Formula	Space group	Case	Theory	E_surf [J m⁻²]
In2GeSe	I-42d	(102) surface	r2SCAN+rVV10	0.64
Hf4GaN2(131) surface	No. 63	-	r2SCAN	1.97